PBE+U predicts that the gadolinium holmium aluminum oxide GdHo$_{2}$AlO$_{6}$ in Cmc2$_{1}$ has a unit-cell parameter a of 8.856 Å, a lattice parameter b of 11.18 Å and a unit-cell parameter c of 5.407 Å.